DFT results

Ru3Ir [P6_3/mmc] / r2SCAN+rVV10 / DOS near EF (about ±0.2 eV): 0.830 states/eV per atom
LaIr2GeSi [I4mm], (100) surface, 8.3 Å film / HSE06 hybrid DFT / electron work function: 4.09 eV
Sr2CoO2Br2 [I4/mmm], P-on-O substitution (P_O), 1-in-10 replacement / r2SCAN meta-GGA (remark: doubtful: it includes the strain energy of another functional's geometry) / ΔE_sub: 4.99 eV
Ta4Ru5Zn [P4/mmm], neutral vacant Ta site (Va_Ta) (8-fold site), 40-site supercell / r2SCAN meta-GGA / average displacement of first-nearest-neighbor atoms away from the defect site: -0.022 Å / maximum host-atom displacement: 0.087 Å
NbRuCoNi [Pmmm], neutral vacant Nb site (Va_Nb), vs. pure elements, 32 atoms/cell / r2SCAN meta-GGA (remark: doubtful: it includes the strain energy of another functional's geometry) / energy of formation: 3.48 eV
Fr2CuF6 [Fm-3m], Zn-on-Cu substitution (Zn_Cu), 1-in-4 replacement / HSE06 hybrid DFT / total magnetic moment per cell: 1 Bohr magnetons / maximum site-projected spin moment: 0.518 Bohr magnetons
ZnGeN2 [R3m], neutral vacant N site (Va_N) (next to 3 Ge and 1 Zn), vs. pure elements, 28 atoms/cell / PET-OMat-S (machine-learned potential) / energy of formation: 2.18 eV
AgCu2MnSe4 [I-42m], Pb-on-Ag substitution (Pb_Ag), 1-in-4 replacement / DFT (PBEsol) / lattice constant a: 5.661 Å / c: 10.78 Å / mean distance between the dopant and its 4 nearest neighbours: 2.793 Å / ΔV_atom/V_atom: 2.415 %